Calculations on MgGa2GeN4 (space group Pmn21) (temperature: 300) with r2SCAN+rVV10 yield a phonon thermal conductivity κ_ph in the direction where it is highest, from the Boltzmann equation with r2SCAN at 300 K of 98.47 W/mK, an isotopically pure average lattice thermal conductivity at 300 K (r2SCAN, BTE) of 102.01 W/mK, a Γ_4ph/Γ_total of heat-carrying phonons at 300 K (r2SCAN, BTE) of 2.7 %, a MFP below which phonons contribute 50% of κ_lat at 300 K (r²SCAN, BTE) of 459.0 nm, an aa component of the lattice thermal conductivity tensor at 300 K (BTE with r2SCAN force constants) of 93.91 W/mK and a b-axis κ_l at T = 300 K obtained by solving the BTE with the r²SCAN functional of 90.97 W/mK.

With r2SCAN, we obtain for Pd2Cu3 (space group I4/mmm) a ρ of 10.40 g/cm^3, an energy relative to competing phases of 6 meV atom⁻¹, a crystal binding energy relative to isolated atoms of 4.09 eV per atom and a D(E_F) of 0.26 per eV per atom.

With G0W0 from r2SCAN, we obtain for Cu2HgZn2 (space group No. 139) a τ_e at 2 eV (G₀W₀) of 21.7 fs, a G0W0 electron inelastic scattering length at 2 eV of 26.8 nm, a G0W0 electron inelastic scattering length at 5 eV of 5.3 nm, a G0W0 hole lifetime at 2 eV of 20.6 fs and a hole λ_inel (2 eV, G₀W₀) of 15.6 nm.

With r2SCAN, we obtain for Ba3Zn7O10 (space group No. 58) an ε_s of 16.

With r2SCAN+rVV10, we obtain for SrIn2AsP (space group No. 186) a ρ of 5.19 g/cm^3, an energy relative to competing phases of 4 meV atom⁻¹ and a crystal binding energy relative to isolated atoms of 3.55 eV per atom.

Calculations on Cu4Zn3Al (space group No. 166) with r2SCAN yield a ρ of 7.91 g/cm^3, an energy relative to competing phases of 18 meV atom⁻¹, a crystal binding energy relative to isolated atoms of 3.09 eV per atom and a D(E_F) of 0.21 per eV per atom.

With r2SCAN, we obtain for a (111)-oriented HfCu4Si2 surface (space group No. 136) a work function Φ of 4.1 eV.

Calculations on bismuth orthoniobate (BiNbO4) (space group No. 15) with r2SCAN+rVV10 yield a ρ of 7.78 g/cm^3, an energy relative to competing phases of 10 meV atom⁻¹ and a crystal binding energy relative to isolated atoms of 5.80 eV per atom. Measurements on BiNbO4 (phase not stated) find a density of 7.297 g/cm³ (from XRD lattice parameters).

Calculations on InSbSe (space group No. 10) (wavelength: 980, thickness: 1000, diameter: 20, bias: 1, gap: HSE06, bands: hse06) with AMSET (on HSE06's bands) yield a μ_n (photodiode) of 380.0 cm²/(V s) and a photodiode hole mobility μ_h of 27.1 cm²/(V s).

With r2SCAN+U, we obtain for nickel(II) chlorate (Ni(ClO3)2) (space group No. 14) a V/N of 13 A^3/atom.

With TASK, we obtain for lanthanum copper oxysulfide (LaCuOS) (space group No. 129) a calculated offset of the lowest direct gap above the band gap from the TASK meta-GGA of 0.00 eV.

Calculations on a (102)-oriented chalcopyrite BeGeN2 surface with r2SCAN yield a surface energy σ of 2.4 J m-2.

Calculations on a (111)-oriented HfGa2Al surface (space group No. 123) with r2SCAN yield a work function Φ of 4.3 eV.

Calculations on U2Ni2In (space group P4/mbm) with r2SCAN yield a maximum local moment m_max of 2.00 μ_B, a magnetisation μ_0M of 0.00 T, a modulus of the electron spin polarization P(E_F) of 0.00 % and a FM stabilisation energy against the most favourable competing order of -18 meV per magnetic atom.

Calculations on CdAlSbTe (space group Pmn21) with r2SCAN yield an ε_∞ (r2SCAN) of 8.83.

With r2SCAN+rVV10, we obtain for HgGaAlSiAs4 (space group No. 82) (temperature: 300, grain: 50) a κ_L,c(300 K) from DFT (r2SCAN) + phonon BTE of 6.53 W/mK and a lattice thermal conductivity relative to bulk for a grain size of 50 nm at 300 K (dispersion-corrected r2SCAN) of 38 %.